Simulation summary

At the GFN1-xTB (tight binding) level, SnSi5C6 [C222] shows a computed widest gap near the Fermi level of 1.912 eV and a computed gap between filled and empty levels of 1.912 eV.

Measurements on Pb3O4 (P42/mbc) find a band gap of 2.1 eV (n-type). At the DFT-HSE06 level, P substituting for O (3-fold site) in Pb3O4 [Pbam] (1 in 16) shows a computed widest gap near the Fermi level of 1.051 eV, a computed gap between filled and empty levels of 0.150 eV, a net spin moment of the cell of 1 μB and a largest spin moment on one atom of 0.421 μB.